Computed values

Compound & Case & Functional & Remark & Result \\
\hline
rearranged form of amorphous SiO2 with F & one impact of a neutral 5 eV F atom, incident along the normal, aimed at a point 0.1 Å from the highest Si atom, on a line that passes 0.89 Å from F 0.8 Å above the top and 0.10 Å from Si 0.4 Å below the top, slab at 0 K & r2SCAN+rVV10 on r2SCAN geometries & not checked against measurements; one trajectory, not a mean; a learned potential made the glass & lasting energy change (of the relaxed slab holding the F and whatever left it, at rest, over the untouched slab and the free projectile) -1.23 eV \\
pristine Si(100) in the p(2×2) asymmetric-dimer structure & one impact of a neutral 35 eV Ar atom, incident along the normal, on a line that passes 1.79 Å from Si at the top and 0.84 Å from Si 1.4 Å below the top, slab at 0 K & RPBE on r2SCAN geometries & not checked against measurements; one trajectory, not a mean & net energy change of the relaxed slab plus any departed species at rest, relative to the pristine slab and the free projectile 5.04 eV \\